DFT results

anatase TiO2 with 5 Zr for Ti in 8 formula units, one quasi-random cell, stress-free, space group P2, the ideal anatase cell's axes a ≤ b by DFT-PBEsol (remark: not checked against measurements; includes local shifts around the defects) => mean polar displacement of Ti along a 0.004 Å, mean polar displacement of Ti along b 0.004 Å, mean polar displacement of Ti along c 0.000 Å, ionic polarization from formal charges 0.1 μC/cm²
Ruddlesden-Popper Sr2TiO4 supercell (4 f.u.) containing 1 La and 1 Na on the Sr sublattice, lowest arrangement found, stress-free, space group Cm, the ideal Ruddlesden-Popper cell's axes a ≤ b by DFT (LDA) (remark: not checked against measurements; includes local shifts around the defects) => mean polar displacement of Ti along a 0.000 Å, mean polar displacement of Ti along b 0.013 Å, mean polar displacement of Ti along c 0.051 Å
Al-doped anatase TiO2 with 2 Al substituting for Ti and 1 oxygen vacancy per 12 formula units, one quasi-random cell, stress-free, space group P1, the ideal anatase cell's axes a ≤ b by DFT (LDA) (remark: not checked against measurements; an anion lies between two sites, so this means little; includes local shifts around the defects) => mean polar displacement of Ti along a 0.000 Å, mean polar displacement of Ti along b 0.007 Å, mean polar displacement of Ti along c 0.031 Å, ionic polarization from formal charges 8.9 μC/cm²
perovskite SrTiO3 with 2 substitutional Ga_Ti and 1 V_O in 8 formula units, lowest arrangement found, stress-free, space group Pmm2, pseudocubic axes a ≤ b ≤ c by DFT (LDA) (remark: not checked against measurements; omits the quantum motion that keeps real SrTiO3 non-polar; includes local shifts around the defects) => mean polar displacement of Ti along a 0.023 Å, mean polar displacement of Ti along b 0.000 Å, mean polar displacement of Ti along c 0.000 Å